Computed values

Ca<sub>2</sub>NdRuO<sub>6</sub> [Pc] / r2SCAN (remark: 4f moments left out) / net magnetic moment μ: 0.00 Bohr magnetons per atom